{"formula": "amorphous SiO2 with 4.1 OH per nm²", "case": "band of the skeletal bend at Si bonded to C and three O (mixed with the symmetric Si-O stretch of O bonded to two Si; the higher in wavenumber of 2 such; one mode per cell) at the reacting site after the step O-H* + SiPh(OMe)3 → O-SiPh(OMe)2* + MeOH, 1.5 nm² cell", "xc": "GGA-PBEsol", "remark": "not checked against measurements; one small patch, and a learned potential made the glass; the product may have lower forms; less sure, as it couples to atoms that were held", "IR intensity per cell with the field normal to the surface [km/mol]": 2.9}